DFT results

crystal, symmetry, functional, volume per atom [Å³ per atom]
TiNiAl, P63/mmc, r2SCAN, 13.7